Computed values

| Crystal | Symmetry | System | Functional | Remark | Result |
|---|---|---|---|---|---|
| alpha-Al₂O₃ | R-3c, rhombohedral | defect pair of a substitutional Y impurity at the Al site and a substitutional La impurity at the Al site (Y_Al–La_Al), in the q = 0 charge state | r2SCAN meta-GGA | such values missed their lab check | O 1s XPS binding energy shift from the pristine host (initial-state approximation, one atom 4.1 Å away from the defect center) -0.43 eV |
| intermediate in the aqueous cleavage of the Si-O bond of Si(CF3)(OH)2-OSiH3 (a cluster model of a low-k film or a silane's monolayer) by OH⁻ | - | 3 further explicit waters, etchant at 1 mol/L, associative path; at this point: adduct | B3LYP-D4/C-PCM | - | distance between the central Si and the leaving O 1.758 angstrom |
| CH₂N(CH)CH₂* → CH₂NCH₂* + CH* on Pt(111) | - | - | rev-vdW-DF2 | not checked against measurements | reaction energy relative to isolated adsorbed species, without coadsorbate interactions -0.77 eV |
| orthorhombic (Pca2_1) Hf₀.₅Zr₀.₅O₂(001) ferroelectric capacitor with Mo(110) electrodes at zero bias | - | 8 cation planes thick, ordered alloy, bcc Mo strained to fit the film, abrupt single-domain model, polarization counted from cubic fluorite, with Mg in place of all the outermost cations and 1 O removed for each outermost cation at its top interface, polarized toward the top interface, planes counted from the interface that the polarization points away from | r2SCAN+rVV10 | not checked against measurements; the film became distorted at an interface | layer-projected DOS at the Fermi energy, cation layer 7 0.0061 per eV per cation; layer-projected DOS at the Fermi energy, cation layer 8 0.014 per eV per cation |
| amorphous multicomponent oxide with In, Ga and Zn cations in a mole ratio of 2:3:1 | - | O atom (neighbours In at 2.05 Å (which has 5 O), In at 2.08 Å (6 O), In at 2.13 Å (6 O)), pristine structure from quench run 5, 1 eV line broadening, absolute energy scale set by the measured peak of ZnO | r2SCAN with half a core hole | not checked against measurements; a learned potential made the glass | O K-edge XANES peak height (absolute cross section, peak 1 of 2) 1.09 Mb; cross section at the 2nd of 2 maxima in the O K-edge NEXAFS 1.06 Mb |
| cubic CdTe | F-43m, cubic | Cd-site Na at the 30° Te-core Shockley partial, b = (1/6)⟨112⟩, line along ⟨110⟩, gliding on (111), most stable core structure found, 18.5 Å of dislocation line per defect | r2SCAN meta-GGA | - | shortest interatomic distance from Na in the bulk crystal (charge state -1) 2.95 angstrom; Löwdin partial charge of Na in the bulk for the -1 charge state 0.60 e |
| reaction Ir(cod)(Cp)* → Ir(Cp)* + cod* on Ir(111) precovered with 5.6 NH per nm² | - | 1.61 nm² cell, cod: 1,5-cyclooctadiene | optB88-vdW//rev-vdW-DF2 | the same calculation in rev-vdW-DF2 missed its lab check on clean surfaces' barriers; the layer has a lower arrangement that the search missed; the search may have missed a lower arrangement of the layer; DFT didn't follow the whole path; it binds differently on the clean surface; the clean surface's value is doubtful | transition-state energy relative to that on the clean surface, both referenced to the gas phase 0.45 eV |
| the gas-phase ligand exchange Ru(Me-amd)2(CO)2 + SiH2I2 → Ru(Me-amd)I(CO)2 + SiH2IN(C(CH3)(NCH3))(CH3) | - | Me-amd: N,N'-dimethylacetamidinate | ωB97X-D3(BJ) | - | reacting Ru-N bond length in reactant 1 2.09 angstrom; Ru-N Mayer BO (reacting bond, reactant 1) 1.02; Hirshfeld atomic charge on ruthenium in reactant 1 0.42 e; length of the reacting Si–I bond in the second reactant 2.41 angstrom; MBO(Si–I) for the reacting bond in the second reactant 1.18; Hirshfeld partial charge on the Si atom of the second reactant 0.24 e |
| HfO₂ on In₃GaZn₂O₈ (both amorphous) | - | Hf atom (bonded to 5 O at 2.01 to 2.13 Å; 2.3 Å from the defect's centre; 1.0 Å into the amorphous HfO2 from the interface) at an O vacancy (charge 0; 0.4 Å into the amorphous HfO2 from the interface) in a stack | HSE06 ΔSCF | atoms' shifts narrowly missed their lab check; one small model of the interface; the frozen core made Hf's shifts 21% too large in test molecules | Hf 4f XPS peak shift toward higher binding energy from the average position inside the amorphous HfO₂ before the defect is introduced 0.13 eV |
| 3C-SiC | - | defect pair of a substitutional O impurity at the C site and a substitutional O impurity at the C site (O_C–O_C), 3C polytype, charge state +2, point group Cs | r2SCAN meta-GGA | - | average O–Si bond length (3 bonds) for the defect O atom closer to its nearest Si 1.809 angstrom; average O–Si bond length (3 bonds) for the defect O atom farther from its nearest Si 1.865 angstrom; total spin moment m_spin 0 μ_B |
| LaAlO₃ (amorphous) | - | one H2 molecule, diffusion bottleneck in a single cell, its center 1.73 Å from the closest atom of the guest-free glass, closest contact d(H–O) = 1.53 Å | r2SCAN on r2SCAN+rVV10 geometries | not checked against measurements; a learned potential made the glass; bonds of the glass change; for the intact gas, which may also react with the glass; the gas reacts beyond the saddle | Ea for permeation (highest transition state on the easiest route through the glass vs. the free gas) 1.43 eV; diffusion barrier (highest point on the lowest-barrier path through the glass, relative to the lowest-energy site) 1.21 eV |
| amorphous InZnO_x (In/Zn = 1/2) | - | O atom (bonded to 2 In and 3 Zn at 1.99 to 2.29 Å), pristine structure from quench run 4 | LAK on r2SCAN geometries | such values missed their lab check; a learned potential made the glass | ¹⁷O quadrupolar coupling constant C_Q -2.46 MHz |
| cubic Mg₃CdTe₄ | P-43m, cubic | substitutional Be impurity at the Cd site (Be_Cd), ordered alloy | DD-RSH-CAM | - | minimum Be–Te interatomic distance in charge state +2 2.40 angstrom; off-center displacement of Be (charge state +2) 0.36 angstrom |
| Al(MeCp)Cl2 adsorbed on Al-terminated D023-ZrAl3(110) | - | - | detailed balance with unit sticking on r2SCAN+rVV10//rev-vdW-DF2 | the same calculation in rev-vdW-DF2 missed its lab check on binding energies | log10 of the rate constant for desorption in s⁻¹ at 200 °C -6.8; log10 of the rate constant for desorption in s⁻¹ at 300 °C -2.5; log10 of the rate constant for desorption in s⁻¹ at 400 °C 0.4 |
| C | Fd-3m | B on C's site next to interstitial C, charge 0, spin 1/2, about Cs symmetry, nucleus: C with 4 C at 1.35 to 1.54 Å, 1.35 Å from the atom with the most spin | PBEsol on HSE06 geometries | - | A_iso(¹³C) -16.5 MHz; b(¹³C) (where A∥ = a + 2b) 1.96 MHz; net spin within the atom's Voronoi cell 0.012 electrons |
| silicon (001) (clean, 2x1 reconstruction) | - | band of the antisymmetric deformation of GeH3 bonded to Si (2 modes per cell) at the reacting site after the step GeH4(g) → GeH3* + H* (at the two atoms of one dimer (bare Si and bare Sn)), supercell cross-section 2.4 nm² | rev-vdW-DF2 | the product may have lower forms | intensity-weighted average harmonic wavenumber 844 cm⁻¹ |
| amorphous GaZnO_x (Ga/Zn = 2/1) | - | O atom (bonded to 1 Ga and 2 Zn; 3.58 Å from the defect) at interstitial H (charge +1; as a hydroxyl; nearest metals Ga at 2.4 Å, Zn at 2.5 Å, Ga at 2.6 Å, Ga at 3.0 Å and Ga at 3.1 Å) | r2SCAN meta-GGA | not checked against measurements; a learned potential made the glass; without the cell's charged background, about 0.2 eV higher per unit of positive charge; with the core hole its sign may differ | initial-state ΔBE(O 1s) vs. the O mean in the defect-free film -0.33 eV; initial-state ΔBE(O 1s) vs. the same atom without the defect -0.10 eV |
| amorphous InGaO_x (In/Ga = 1/2) | - | In atom (bonded to 5 O and 1 H; to 6 O without the defect; 2.31 Å from the defect) at an O vacancy holding one H (charge +1; as H on metal; the missing O was bonded to 3 In and 1 Ga; nearest metals Ga at 1.9 Å, In at 2.1 Å, In at 2.3 Å, In at 2.7 Å and In at 3.6 Å) | r2SCAN meta-GGA | not checked against measurements; a learned potential made the glass; without the cell's charged background, about 0.2 eV higher per unit of positive charge; with the core hole its sign may differ | initial-state ΔBE(In 1s) vs. the In mean in the defect-free film 0.17 eV; initial-state ΔBE(In 1s) vs. the same atom without the defect 0.17 eV |
| amorphous multicomponent oxide with In, Ga and Zn cations in a mole ratio of 3:2:1 | - | Zn atom (neighbours O at 1.97, 1.99 and 2.00 Å; H at 1.71 Å; nearest metal Ga at 3.06 Å; 1.71 Å from the defect) at interstitial H (charge -1; as H on metal; nearest metals Zn at 1.7 Å, In at 1.8 Å, In at 2.6 Å, In at 3.3 Å and Ga at 3.7 Å) | LAK on r2SCAN geometries | such values missed their lab check; a learned potential made the glass; usually not the lowest form at this charge; the sign means little, as η is near 1 | zinc-67 quadrupolar coupling C_Q -9.8 MHz; quadrupolar asymmetry parameter ηQ 0.90 |
| the aqueous cleavage of the Si-O bond of Si(OSiH3)2(O⁻)-OSiH3 (a cluster model of SiO2 in an alkali) by H3PO4 | - | 3 further explicit waters, etchant at 1 mol/L, associative path | PBE0-D3(BJ)/SMD//B3LYP-D4 | this method missed its lab check | Δ‡G at 25 °C (greatest increase from the reactants or any preceding local minimum) 59.0 kJ mol⁻¹; log10 of the Eyring rate constant per bond (s⁻¹) at 25 °C and 1 M etchant 2.5 |
| (0001) face of beta-Si₃N₄ carrying 6.0 OH sites and 6.0 NH sites per nm² | - | band of the symmetric N-C stretch of CH3 bonded to N (3 modes per cell) at the reacting site after the step O-H* + Hf(NMe2)4 → O-Hf(NMe2)3* + HNMe2, supercell cross-section 1.5 nm² | rev-vdW-DF2 | not checked against measurements; the product may have lower forms | IIR per cell (E ⊥ surface) 130 km/mol |
| CuCl (110) surface | - | reaction Cu(CF3COO)* → Cu vacancy + Cu(CF3COO)(g) at a top Cu atom (originally bonded to 3 Cl), 1.60 nm^2 surface supercell | RPBE//r2SCAN+rVV10 | not checked against measurements; the whole slab distorted, so it may not be the real surface | desorption energy (E_des) of the etch product 1.28 eV |
| h-BN | P63/mmc | Al on B's site next to a vacancy of N, at the measured lattice, charge 0, spin 1/2, about C2 symmetry, nucleus: N with 3 B at 1.44 to 1.45 Å, 3.78 Å from the atom with the most spin, mean of 2 alike | DD-PBE0 on HSE06 geometries | - | isotropic ¹⁴N hfcc 1.01 MHz; ¹⁴N anisotropic hyperfine constant b (A∥ = a + 2b) 0.18 MHz; ¹⁴N quadrupole coupling constant e²qQ/h 0.15 MHz; net spin within the atom's Voronoi cell 0.002 electrons |
| SiH₂I on the Si-terminated TiSi₂(111) slab (Strukturbericht C54, initial I adatom density 5.9 per nm²) | - | cell cross-section 1.36 nm^2 | rev-vdW-DF2 | the layer has a lower arrangement that the search missed | minimum Si(ads)-Si(surf) bond distance 2.40 angstrom; longest silicon-hydrogen bond length in the adsorbate 1.50 angstrom; r(Si–I) within the adsorbate 2.48 angstrom |